Calculated properties

Q: What does DFT (PBE) give for CrMo3C2N2 (space group P-6m2)?
A: The electronic DOS in a window of about ±0.2 eV centered on the Fermi energy is 0.363 states/eV per atom.

Task: estimate the MACE-MPA-0 (machine-learned potential) result for the (1 0 1) surface of Co2LaGe2 (space group I4/mmm) (11.4-Å-thick slab).
Answer: surface energy γ 1.32 J m⁻²

Q: What does DFT (PBEsol) give for the (11-20) surface of GaCuSTe (space group R3m) (7.9-Å-thick slab)?
A: The average nearest-neighbor distance ⟨d_NN⟩ is 2.325 Å, the film thickness (nucleus to nucleus) is 6.586 Å and the minimum nearest-neighbour distance is 2.206 Å.

Q: What does PBE+D3(BJ) give for a two-dimensional (2D) nanosheet of In2SeS (space group Cm) (1-layer slab)?
A: The cleaving energy is 0.30 J m⁻².

Q: What does DFT-LDA give for a neutral Mg-on-Si antisite defect (Mg_Si) in Mg4SiGe (space group P4/mmm) (24-atom cell, μ_i = μ_i(pure element)) (remark: doubtful)?
A: The defect formation energy is 2.01 eV.

Task: estimate the r²SCAN+rVV10 result for a two-dimensional (2D) nanosheet of InSb3Se3Te3 (space group Pm) (1-layer slab) (remark: doubtful).
Answer: ionization energy 5.41 eV

Q: What does HSE06@PBE give for a two-dimensional (2D) nanosheet of MoTe4Br (space group P-1) (2 monolayers)?
A: The EA is 3.75 eV.

Task: estimate the DFT (PBE) result for In3P2As (space group I-4m2).
Answer: lattice constant a 4.260 Å, lattice parameter c 18.04 Å, mass density 4.883 g cm⁻³, average nearest-neighbor distance ⟨d_NN⟩ 2.597 Å and minimum nearest-neighbour distance 2.587 Å